Computed values

LAK run on SnHf₂SiO₈ in I-4m2 (remark: doubtful: the cell and its end members may not have kept one structure) finished: enthalpy of mixing ΔH_mix from the I41/amd end members HfSiO₄ and HfSnO₄ = 33.33 meV per atom